Simulation summary

| Compound | System | Method | Remark | Result |
|---|---|---|---|---|
| reaction Ta(N(CH3)2)4(NH)* → Ta(HN(CH3)2)(N(CH3)2)3N* on N-terminated ε-TaN(10-11) | - | rev-vdW-DF2 | this method missed its lab check | activation barrier relative to the adsorbed reactant 0.67 eV |
| reaction MoH2Cp2* → MoHCp2* + H* on Mo(110) precovered with 4.6 H per nm² | simulation cell of 1.75 nm² in the surface plane | RPBE//rev-vdW-DF2 | - | activation barrier relative to the adsorbed reactant 0.38 eV; transition-state energy referenced to the vapour-phase reactant -1.87 eV |
| the reaction CH3C(C)CH* → CH3C(C)C* + H* on Ru(10-15) | - | RPBE//rev-vdW-DF2 | - | activation barrier relative to the adsorbed reactant 1.33 eV |
| the reaction AlH(acac)* → AlH* + acac* on Al/Rh-terminated RhAl(110) | acac: acetylacetonate | RPBE//rev-vdW-DF2 | the saddle has no imaginary mode on a rigid slab; DFT didn't follow the whole path | activation barrier relative to the adsorbed reactant 3.15 eV |
| reaction Ni(CH3NC(CH2)NCH3)(Me-amd)* → Ni(Me-amd)* + CH3NC(CH2)NCH3* on Si-terminated NiSi2(111) | Me-amd: N,N'-dimethylacetamidinate | RPBE//rev-vdW-DF2 | - | activation barrier relative to the adsorbed reactant 0.17 eV |
| CH3C(C)(CH3)NH2* dissociation into CH3C(C)CH3* and NH2* on Rh(111) | - | rev-vdW-DF2 | this method missed its lab check | activation barrier relative to the adsorbed reactant 1.06 eV |
| SiHCl3(a) → SiCl3(a) + H(a) step on the C49-TiSi2(021) slab terminated by Si (bulk cell with a < c < b) | - | RPBE//rev-vdW-DF2 | the reactant is unbound in this method, so this means little | activation barrier relative to the adsorbed reactant 0.51 eV |
| dissociation of adsorbed CHOH into COH* and H* on Al-terminated Al3Ti(110) | - | r²SCAN+rVV10//rev-vdW-DF2 | the same calculation in rev-vdW-DF2 missed its lab check | activation barrier relative to the adsorbed reactant 0.58 eV |